First-principles data

## Hf4CN (I4_1md), (100) surface plane, 7.5 Å film
HSE06 results
average DOS within approximately ±0.2 eV of the Fermi level: 0.457 states/eV per atom

## Ba2MgPd4In3 (C222), La_{Ba}, 1 in 6
r²SCAN results
average DOS within approximately ±0.4 eV of the Fermi level: 0.537 states/eV per atom

## Si2CGe (Pm)
HSE12s results
average DOS within approximately ±0.4 eV of the Fermi level: 0.077 states/eV per atom

## Ba2Cu3VS6 (C2/c), Cl_{S} (4-fold site), 1 in 12
r²SCAN results
lattice parameter a: 15.39 Å
lattice parameter b: 8.970 Å
c-axis lattice parameter: 10.57 Å
average nearest-neighbor distance at the 4-coordinate dopant site: 2.691 Å
lattice volume change on a per-atom basis: 3.006 %

## ScPd5Zn4 (P4/mmm)
HSE06 results
theoretical band gap: 0.0 eV

## Ba4Sr4Cu3AgSb4 (P-43m)
HSE06 results
remark: doubtful: it includes the strain energy of another functional's geometry
excess enthalpy over a mechanical mixture of F-43m BaSrAgSb and F-43m BaSrCuSb: 0.425 meV atom⁻¹

## PuOF (P4/nmm), (100) surface plane, 9.8 Å film
r²SCAN results
ionization potential: 2.0 eV

## V6CrOs5 (Immm)
PET-OMat-S (machine-learned potential) results
Hill shear modulus: 120.4 GPa
Young's modulus (Voigt–Reuss–Hill average): 314.5 GPa
highest phonon frequency at q = 0 for the cell used in the calculation: 304.1 cm-1
Hill-averaged Poisson ratio: 0.306
longitudinal sound speed in the polycrystalline material: 5.678 km s⁻¹
polycrystalline transverse sound velocity: 3.002 km s⁻¹

## Hf3Zr2S9Se (P3m1), Cl substituting for S (site 7 of 9), 1 in 27
r2SCAN+D3(BJ) results
remark: doubtful: the moment doesn't fit the electron count, so bands are partly filled on this k-mesh
theoretical largest energy gap near the Fermi level: 0.509 eV
theoretical occupied-unoccupied gap: 0.000 eV

## Sr3PtPd8 (C2/m), neutral V_{Sr} (16-fold site), 36-atom cell
HSE06 results
average DOS within approximately ±0.4 eV of the Fermi level: 0.502 states/eV per atom

## Zr3IrGa5 (P-62m), (10-10) surface, 23.0 Å film
BEEF-vdW results
remark: doubtful: it includes the strain energy of another functional's geometry
surface energy σ: 1.4 J/m2

## CsScS2 (R3m)
HSE06 results
theoretical largest energy gap near the Fermi level: 2.749 eV
theoretical occupied-unoccupied gap: 2.749 eV

## Rh2PdZn3 (P4/mmm)
vdW-DF-C09 results
average DOS within approximately ±0.4 eV of the Fermi level: 0.536 states/eV per atom

## InAl5P2Sb4 (Cm), Ga substituting for Al (site 2 of 5), 20% Ga
HSE06 results
lattice parameter a: 18.50 Å
lattice parameter b: 4.239 Å
average nearest-neighbor distance at the 4-coordinate dopant site: 2.595 Å

## In3AlAs2Sb2 (Pm)
HSE06 results
theoretical largest energy gap near the Fermi level: 0.247 eV
theoretical occupied-unoccupied gap: 0.247 eV

## Nb2MoSiGe (Pmc2_1)
AM05 results
formation energy from the elements: -0.5 eV per atom